Compound & Space group & Case & Theory & Remark & Result \\
\hline
anti-B-sesquioxide-type magnesium nitride & #12 & neutral N monovacancy (V$_{N}$) (site 2 of 3), cell size N$_{atoms}$ = 45 & PBEsol & doubtful & total spin moment per cell 0.260 μ_B; maximum atom-resolved spin moment 0.015 μ_B \\
Te2As2Se & - & neutral As-on-Se antisite in a sheet, 60-atom cell & HSE06 & doubtful: the k-mesh, or the interpolation on it, may be too coarse & calculated max. energy gap near E$_F$ 1.061 eV \\
AgCu2PS4 & Pmn21 & Fe substituting for Cu, 1 in 8 & revPBE0 & - & calculated max. energy gap near E$_F$ 2.446 eV; calculated energy separation between the highest filled and lowest empty states 2.446 eV; total spin moment per cell 3 μ_B; maximum atom-resolved spin moment 2.803 μ_B \\
ordered NbW$_{0.5}$Mo$_{0.5}$ & #216 & neutral Nb monovacancy (V$_{Nb}$) (next to 4 Mo and 4 Nb), cell size N$_{atoms}$ = 32 & rMS-RPBEl & - & density of states within about 0.4 eV of the Fermi energy 0.740 states/eV per atom \\